Simulation summary

Within r²SCAN, Ce2 Fe3 Ge9 La1 (space group Fmm2) (+1.5% biaxial (001) strain at constant perpendicular cell length) is found to have an average nearest-neighbor distance of 2.462 angstrom, a smallest first-neighbour distance of germanium of 2.256 angstrom and a distance from Ge to its farthest first-shell neighbor of 2.356 angstrom.